{"formula": "uncovered Cu(111) compared with a SiOCH surrogate, methylated amorphous SiO2 carrying 2.8 Si-bound CH3 and 1.4 OH per nm²", "case": "initial uptake of RuO4 after the inhibitor (dimethylamino)dimethyl(octyl)silane (100 Pa; a full layer wherever it stays), 10 Pa precursor partial pressure", "xc": "transition-state theory on optB88-vdW//r²SCAN+rVV10 (no better than guessing on published processes)", "remark": "r2SCAN+rVV10 missed its lab check on sticking probabilities; first steps on ideal surfaces, not a film's selectivity; one patch of a glass that a learned potential made; the limits are for a further step that takes 1 s or no time; the slab may have a lower form; this approach missed its lab check on selectivity; uptake on Cu(111) may be too high; uptake on SiOCH may be too low", "lower limit of log10 r_uptake(Cu(111)) − log10 r_uptake(SiOCH) at 250 °C": 7.4, "lower limit of log10 r_uptake(Cu(111)) − log10 r_uptake(SiOCH) at 350 °C": 6.7, "upper bound of log_10(r_Cu(111)/r_SiOCH), r = uptake rate, at 250 °C": 10.4, "upper bound of log_10(r_Cu(111)/r_SiOCH), r = uptake rate, at 350 °C": 11.4}